{"compound": "H(ads) on Ru(10-15) precovered with C5H5 at 2.4 groups/nm²", "system": "surface cell area 1.69 nm²", "method": "RPBE//rev-vdW-DF2", "remark": "the same calculation in rev-vdW-DF2 missed its lab check on clean surfaces; the search may have missed a lower arrangement of the layer", "H2(g)-referenced formation energy [eV]": -0.40}